Crystal  Symmetry  Method  Result
Rb4Hg3F10  I4/mmm, tetragonal  r²SCAN  ab-plane hole mass 1.0 m0
copper chromium disulfide  R3m, rhombohedral  r²SCAN  ab-plane hole mass 1.5 m0; effective hole mass along the crystallographic c axis 0.91 m0
strontianite (strontium carbonate)  -  r²SCAN  hole mass along the b-axis 1.4 m0; effective hole mass along the crystallographic c axis 1.9 m0; hole mass along the a-axis 38 m0
thorium nitride chloride  P4/nmm, tetragonal  r²SCAN  ab-plane hole mass 0.80 m0